First-principles data

compound  case  method  remark  common logarithm of the net per-site reaction rate in s⁻¹ at 150 °C, competition from other reactions ignored  common logarithm of the net per-site reaction rate in s⁻¹ at 250 °C, competition from other reactions ignored  common logarithm of the net per-site reaction rate in s⁻¹ at 350 °C, competition from other reactions ignored
amorphous SiO2 with 4.1 OH/nm²  reaction [C4H11O2Si]* + Mo(CO)6 → [C4H11O2Si]Mo(CO)5* + CO at a full inhibitor layer of butyltrihydroxysilane (bound by Si(nBu)(OH)3 + H* → SiC4H11O2* + H2O; 2.8 per nm²), 1.45 nm² periodic slab, gas held at 10 Pa  transition-state theory on rev-vdW-DF2//r2SCAN+rVV10  not checked against measurements; an unconfirmed saddle; one patch of a glass that a learned potential made; the separated products may be too high; the slab has a lower form; with estimated vibrations  -10.8  -8.8  -7.4